First-principles data

Within DFT-r2SCAN, Zn4B2S6O25 (P-3) is found to have a frequency ω of the strongest infrared-active mode of 1151 cm-1, an intensity of the strongest IR band of 5019 km/mol, an IR intensity summed over all modes of 28454 km/mol and a highest polar LO phonon frequency of 1477 cm-1.
Within r2SCAN and HSE06, AgB2S4O16 (P-1) is found to have a frequency ω of the strongest infrared-active mode of 964 cm-1, an intensity of the strongest IR band of 5744 km/mol, an IR intensity summed over all modes of 20903 km/mol and a highest polar LO phonon frequency of 1413 cm-1.